DFT results

In<sub>5</sub>O<sub>5</sub>(OH)Cl<sub>4</sub> (P2<sub>1</sub>/m, #11) | r2SCAN+rVV10 | crystal density 4.85 g/cm3 | energy relative to the most stable decomposition products 30 meV per atom | cohesive energy 4.01 eV atom⁻¹